{"formula": "SrSnSi3O9", "sg": "P-6c2", "case": "Gd_Sr defect, under the most favorable growth conditions for the defect", "xc": "r²SCAN with HSE06 band edges", "charge-state +1 formation energy (EF at the VB maximum) [eV]": -2.20, "charge-state -1 formation energy (EF at the VB maximum) [eV]": 6.95}
{"formula": "ε-Ag2V4O11", "sg": "C2/m", "case": "Cl on O's site, site 4i at 0.18 0 0.02, in equilibrium with the phases into which the crystal would decompose", "xc": "r²SCAN with HSE06 band edges", "remark": "further charges may be stable", "charge-state +1 formation energy (EF at the VB maximum) [eV]": -0.30}